We ran CCSD(T)//ωB97X-D3(BJ) on gaseous SiCl(NMe2)2 (name: chlorobis(dimethylamido)silicon) (remark: not checked against measurements) and found that its vertical ionisation energy (VIE) is 7.11 eV, its adiabatic ionization energy is 5.73 eV, its vertical EA is 0.70 eV, its adiabatic electron affinity EA_ad is 1.66 eV and its VDE of the anion is 2.40 eV.